First-principles data

W2TiSnS8 [C2/m] was studied in PET-OMAD-S (machine-learned potential) (remark: doubtful: the cell and its end members may not have kept one structure), where its energy of mixing from WSnS4 and WTiS4 in the Imma structure equals -0.466 meV/atom.